Formula & Space group & System & experimental value & Theory & Remark & Result \\
\hline
hcp Co & P63/mmc & at 6 GPa & Co (P63/mmc) at ambient pressure: ordered moment = 1.72 μB (for Co, 0 K, neutron diffraction) & vdW-DF-cx & - & N(E) within ~0.2 eV of E$_{F}$ 0.861 states/eV per atom; average v$_{F}$ 3.383 10⁵ m/s; degree of spin polarisation around E$_{F}$ -54.80 %; maximum spin magnetic moment on a single atom 1.541 μ_B \\
GeSc$_{2}$S$_{2}$Te$_{2}$ & R3m & - & - & DFT (r2SCAN) & - & N(E) within ~0.2 eV of E$_{F}$ 0.695 states/eV per atom \\
purple gold (Al$_{2}$Au) & - & +0.75% [001] uniaxial strain & - & PBEsol+SOC & - & N(E) within ~0.2 eV of E$_{F}$ 0.295 states/eV per atom; average v$_{F}$ 10.32 10⁵ m/s \\
Ta$_{2}$Si & I4/mcm & (001) plane strained biaxially by +0.5% & - & DFT (PBE) & - & N(E) within ~0.2 eV of E$_{F}$ 0.557 states/eV per atom \\
B2 MnPd & Pm-3m & - & MnPd (CuAuI type, P4/mmm): ordered moment = 4.4 μB (for Mn, 298 K, neutron diffraction) & DFT (r2SCAN) & not the ground state & N(E) within ~0.2 eV of E$_{F}$ 0.509 states/eV per atom; degree of spin polarisation around E$_{F}$ -46.02 %; maximum spin magnetic moment on a single atom 4.145 μ_B \\
V$_{8}$CP & P4/mmm & pressurized to 6 GPa & - & DFT (LDA) & - & N(E) within ~0.2 eV of E$_{F}$ 1.226 states/eV per atom \\
ZnCuAs & F$\bar{4}$3m & (001) plane strained biaxially by +1% & - & PBE+D3(BJ) & - & N(E) within ~0.2 eV of E$_{F}$ 0.112 states/eV per atom \\
Mo$_{2}$W$_{2}$Ta & C2/m & - & - & TPSS & - & N(E) within ~0.2 eV of E$_{F}$ 0.438 states/eV per atom \\
NiCo$_{2}$Mn & P4mm & - & - & DFT (PBE) & - & N(E) within ~0.2 eV of E$_{F}$ 1.420 states/eV per atom; average v$_{F}$ 2.064 10⁵ m/s; degree of spin polarisation around E$_{F}$ 6.58 %; maximum spin magnetic moment on a single atom 1.719 μ_B; direction-averaged Drude plasma frequency 4.448 eV; Drude ħω_p (ab-plane component) 4.785 eV \\
NbHf & P2$_{1}$/m & - & - & DFT (r2SCAN) & - & N(E) within ~0.2 eV of E$_{F}$ 1.242 states/eV per atom; average v$_{F}$ 3.094 10⁵ m/s \\
FeRuBi$_{2}$O$_{6}$ & C2/m & pressurized to 4.5 GPa & - & DFT (r2SCAN) & - & N(E) within ~0.2 eV of E$_{F}$ 0.306 states/eV per atom; degree of spin polarisation around E$_{F}$ -84.64 %; maximum spin magnetic moment on a single atom 3.989 μ_B \\
Ni3Cd3Se4 & Pm & on the lattice of Ni3Cd3Te4 & - & DFT (PBE) & - & N(E) within ~0.2 eV of E$_{F}$ 0.597 states/eV per atom \\
W$_{2}$NbCN$_{2}$ & P$\bar{6}$m2 & - & - & LDA (VWN) & - & N(E) within ~0.2 eV of E$_{F}$ 0.286 states/eV per atom \\
W2MoGeSi5 & Cm & +3% biaxial strain in the (100) plane, other dimensions held & - & DFT (r2SCAN) & - & N(E) within ~0.2 eV of E$_{F}$ 0.094 states/eV per atom; strain-induced change in total energy 40.78 meV per atom; average in-plane stress (tensile positive) 14.84 GPa \\
VSiC$_{2}$ & P6$_{3}$mc & -1.5% [1$\bar{1}$00] uniaxial strain & - & DFT (LDA) & - & N(E) within ~0.2 eV of E$_{F}$ 0.516 states/eV per atom \\
LaPtAl3 & I4mm & - & - & DFT (r2SCAN) & - & N(E) within ~0.2 eV of E$_{F}$ 0.461 states/eV per atom \\
WTaSe$_{2}$Te$_{2}$ & P$\bar{6}$m2 & -1% [1$\bar{1}$00] uniaxial strain & - & optB88-vdW & - & N(E) within ~0.2 eV of E$_{F}$ 0.533 states/eV per atom; strain-induced change in total energy 0.977 meV per atom; σ$_{uniaxial}$ (tensile > 0) -1.302 GPa \\
Pd3Ag3Sn2 & P4mm & at 10 GPa & - & rev-vdW-DF2 & - & N(E) within ~0.2 eV of E$_{F}$ 0.357 states/eV per atom \\
Pt$_{3}$Pd & Pmmm & - & - & TPSS & - & N(E) within ~0.2 eV of E$_{F}$ 1.770 states/eV per atom; average v$_{F}$ 3.062 10⁵ m/s \\
Ti2NbPt & Fm-3m & - & - & DFT (PBE) & - & N(E) within ~0.2 eV of E$_{F}$ 1.039 states/eV per atom; average v$_{F}$ 2.699 10⁵ m/s; Voigt–Reuss–Hill shear modulus 66.16 GPa; aggregate Young's modulus Y (VRH) 175.8 GPa; C11 279.0 GPa; C12 117.7 GPa \\
InBaPI2 & P-6m2 & at 6 GPa & - & rVV10 & doubtful & N(E) within ~0.2 eV of E$_{F}$ 0.049 states/eV per atom \\
AlNi$_{2}$PtIr$_{4}$ & R$\bar{3}$m & using the Co$_{4}$PtNi$_{2}$Al cell parameters & - & DFT (PBEsol) & - & N(E) within ~0.2 eV of E$_{F}$ 1.050 states/eV per atom \\
NiPdPtCo & Pmmm & - & - & LDA (VWN) & - & N(E) within ~0.2 eV of E$_{F}$ 1.524 states/eV per atom; average v$_{F}$ 2.593 10⁵ m/s; degree of spin polarisation around E$_{F}$ -68.82 %; maximum spin magnetic moment on a single atom 1.951 μ_B \\
MoNbS$_{4}$ & - & freestanding sheet & - & DFT (PBE) & - & N(E) within ~0.2 eV of E$_{F}$ 0.475 states/eV per atom; mean 2D Young's modulus 106.0 N/m \\
InTe & Fm-3m & at 1 GPa & - & PBEsol+D3 & - & N(E) within ~0.2 eV of E$_{F}$ 0.420 states/eV per atom \\
Mo2ReS3Se3 & - & sheet & - & DFT (PBE) & - & N(E) within ~0.2 eV of E$_{F}$ 0.442 states/eV per atom \\
Ti$_{2}$SbP$_{2}$ & P6$_{3}$/mmc & - & - & vdW-DF2 & doubtful & N(E) within ~0.2 eV of E$_{F}$ 0.289 states/eV per atom \\
CoRu$_{5}$ & P$\bar{6}$m2 & - & - & DFT (PBEsol) & doubtful & N(E) within ~0.2 eV of E$_{F}$ 0.904 states/eV per atom; maximum spin magnetic moment on a single atom 1.108 μ_B \\
LaIrSi3 & I4mm & -2.25% biaxial strain in the (110) plane & - & LDA (VWN) & - & N(E) within ~0.2 eV of E$_{F}$ 0.330 states/eV per atom \\
NbNiS$_{4}$ & P$\bar{6}$m2 & (0001) plane strained biaxially by +1.2% & - & r2SCAN+rVV10 & - & N(E) within ~0.2 eV of E$_{F}$ 0.510 states/eV per atom; strain-induced change in total energy 3.549 meV per atom; average in-plane stress (tensile positive) 2.649 GPa \\
WN & P6$_{3}$mc & (0001) plane strained biaxially by -1.2% & - & DFT (PBEsol) & - & N(E) within ~0.2 eV of E$_{F}$ 0.650 states/eV per atom; average v$_{F}$ 4.125 10⁵ m/s; strain-induced change in total energy 5.151 meV per atom; average in-plane stress (tensile positive) -5.833 GPa \\
MoZrS$_{4}$ & P$\bar{6}$m2 & (0001) plane strained biaxially by -2.4%, remaining dimensions unchanged & - & DFT (LDA) & doubtful & N(E) within ~0.2 eV of E$_{F}$ 0.179 states/eV per atom \\